* NbFeNiO$_4$F$_2$ (Pm, No. 6): r²SCAN+U volume 11.2 A^3/atom
* LaAsSe (Pnma, No. 62): r²SCAN+rVV10 volume 25.5 A^3/atom